Simulation summary

Calculations on iron at the nickel position in Al4Cu2NiRh (C2) (1 out of 4) with PET-OMat-S (machine-learned potential) yield a substitution energy of 0.5 eV.
With LDA, we obtain for rhodium at the zinc position in spinel zinc gallate (Fd-3m) (doped with 12.5% rhodium) a net spin moment of the cell of 3 μB and a largest spin moment on one atom of 2.117 μB.
With WC, we obtain for an ordered Cd0.4Zn0.6Se(11-20) slab (R3m) (d_slab = 6.1 Å) (remark: doubtful: it includes the strain energy of another functional's geometry) a surface energy of 0.4 J/m².
Calculations on the (100) surface of Li2WO4-IV (C2/c) (9.8 Å film) with SevenNet-0+D3(BJ) (machine-learned potential) yield a surface energy of 0.6 J/m².
Calculations on Zr2HfS6 (P-31m) with PET-OMat-S+D3(BJ) (machine-learned potential) yield a volume of 22 Å³ per atom.
With HSE06, we obtain for NiTeO4 (P-1) a calculated widest gap near the Fermi level of 2.385 eV, a calculated gap between filled and empty levels of 2.385 eV and a largest spin moment on one atom of 1.748 μB.
With r2SCAN, we obtain for a neutral vacant scandium site (7-fold site) in Cu2Sc3CsTe6 (C2/m) (supercell of 36 atoms) a mean outward shift of the defect site's first shell of neighbours of -0.028 Å and a largest shift of a host atom of 0.193 Å.
With LDA, we obtain for cadmium at the aluminum position (5-fold site) in andalusite (Al2SiO5) (1 out of 8) (remark: doubtful: it includes the strain energy of another functional's geometry) a substitution energy of 8.2 eV.
With MS2, we obtain for SnInAg2Au (Fmm2) a density of states within about 0.4 eV of the Fermi level of 0.371 states/eV per atom.
With HSE06, we obtain for a neutral vacant arsenic site (site 5 of 6) in GaIn4BAs6 (P1) (supercell of 36 atoms) a calculated widest gap near the Fermi level of 0.394 eV and a calculated gap between filled and empty levels of 0.000 eV.
Calculations on the (110) surface of MnFe2CoNi2 (P4/mmm) (5.2 Å film) with PBEsol (remark: doubtful) yield a largest spin moment on one atom of 3.832 μB.
Calculations on a CuScSe2(11-20) slab (P3m1) (d_slab = 3.9 Å) with r2SCAN yield an electron affinity of 3.8 eV.
With mBEEF, we obtain for an ordered Li3As0.5Sb0.5(11-20) slab (P-6m2) (d_slab = 9.0 Å) (remark: doubtful: it includes the strain energy of another functional's geometry) a surface energy of 0.5 J/m².
Calculations on Ni2La3N3P2 (I4/mmm) with vdW-DF3-opt2 yield a density of states within about 0.2 eV of the Fermi level of 0.334 states/eV per atom.
With HSE06, we obtain for a PbMgS2(11-20) slab (R-3m) (d_slab = 9.7 Å) an electron affinity of 3.3 eV.
Calculations on gold at the zinc position in Zn2Mg2SrGe2 (R-3m) (1 out of 8) with r2SCAN (remark: doubtful) yield a density of states within about 0.4 eV of the Fermi level of 0.202 states/eV per atom.